According to WC, a (10-10)-oriented film of In<sub>2</sub>MgAs<sub>2</sub> (about 10 Å thick (on the ordered crystal's own axes)) (remark: doubtful) has an electronic DOS in a window of about ±0.2 eV centered on the Fermi energy of 0.603 states/eV per atom.
At the r2SCAN level, In<sub>2</sub>Au<sub>3</sub>Pd<sub>2</sub> (C2/m, #12) shows a shortest nearest-neighbor distance of 2.776 angstrom.
According to BEEF-vdW, the (010) ordered AlAs<sub>0.5</sub>Sb<sub>0.5</sub> surface (R-3m, #166) (7.6 Å film) has an electronic DOS in a window of about ±0.2 eV centered on the Fermi energy of 0.449 states/eV per atom.
At the PBEsol level, NiSr<sub>2</sub>O<sub>3</sub>Cl (P4/nmm, #129) shows an electronic DOS in a window of about ±0.4 eV centered on the Fermi energy of 0.355 states/eV per atom, a spin polarisation of the electronic states near the Fermi level of 18.44 % and a maximum local spin moment of 0.625 μB.
At the r2SCAN level, the (110) PtRh<sub>2</sub>Ru surface (P4mm, #99) (3.8 Å film) shows a surface energy of 2.58 J/m2.
At the HSE06 level, the (110) surface of Cs2NaTiF6 (Fm-3m) (6.2 Å film) shows a maximum local spin moment of 0.761 μB.
At the HSEsol+SOC level, the (11-20) Sc<sub>2</sub>PBi surface (P6<sub>3</sub>/mmc, #194) (3.8 Å film) shows a computed energy band gap of 1.14 eV.
At the PBEsol level, Pt<sub>3</sub>PdGe<sub>2</sub> (Pmc2<sub>1</sub>, #26) shows an average volume per atom of 15.3 Å³ per atom.
At the PET-OMat-S (machine-learned potential) level, Pt<sub>6</sub>Co<sub>5</sub>W (Cmmm, #65) (remark: without LO-TO splitting) shows a top zone-centre optical mode of 236 cm^-1.
At the PBEsol level, a neutral missing copper atom (VCu) in CuSr<sub>2</sub>LiO<sub>4</sub> (P4/mmm, #123) (32-atom cell, from the pure elements) shows a formation energy of 4.60 eV.
At the PBEsol level, a neutral O interstitial in Cd2HgZn3Se6 (P3m1) (36-atom cell, from the pure elements) shows a formation energy of -0.25 eV.
According to r2SCAN, Al<sub>6</sub>SbPAs<sub>4</sub> (Cm, #8) has an average volume per atom of 23.4 Å³ per atom.
At the HSE12 level, K<sub>4</sub>Ag<sub>2</sub>SbBi (Amm2, #38) shows a computed largest spacing between adjacent energy levels near the Fermi level of 1.821 eV and a computed occupied-unoccupied gap of 1.821 eV.
According to r2SCAN, rhenium at the manganese position (ReMn) in Ga<sub>2</sub>ZnMn (P4/mmm, #123) (1 in 8) has an electronic DOS in a window of about ±0.4 eV centered on the Fermi energy of 0.281 states/eV per atom, a spin polarisation of the electronic states near the Fermi level of -3.73 %, a total spin moment per cell of 2.105 μB and a maximum local spin moment of 3.393 μB.
According to WC, the (010) ordered Mg<sub>0.5</sub>Zn<sub>0.5</sub>Se surface (Pmc2<sub>1</sub>, #26) (14.2 Å film) has an electron affinity of 3.89 eV.
At the r2SCAN level, the (110) Al<sub>2</sub>FeMn surface (Cmcm, #63) (8.1 Å film) shows an electronic DOS in a window of about ±0.2 eV centered on the Fermi energy of 0.646 states/eV per atom, a spin polarisation of the electronic states near the Fermi level of -29.67 % and a maximum local spin moment of 3.380 μB.